compound	symmetry	system	method	result
rhombohedral ordered YIn0.5Ga0.5O3	R3	-	WC	conduction-band effective mass 0.33 m_0
tetragonal Ti2ZrBa3O9	P4mm	-	vdW-DF2	calculated bandgap 1.8 eV
InCu7O4	P2/m	-	PBE+U	harmonic mean of the directional hole effective masses 0.867 m_0
La3AgGeS7	P63	+2% biaxial strain in the (0001) plane, other dimensions held	PBE	conduction-band effective mass 1.24 m_0